Within OFR2, Ba3PbCu4Te8 in I4mm (remark: doubtful: it includes the strain energy of another functional's geometry) is found to have an energy of mixing from BaCuTe2 and PbCuTe2 in the P4/nmm structure of -4.164 meV/atom.
BaPbCu2Te4 in Imma was studied in PBEsol (remark: doubtful: the cell and its end members may not have kept one structure), where its energy of mixing from BaCuTe2 and PbCuTe2 in the P4/nmm structure equals -6.130 meV/atom.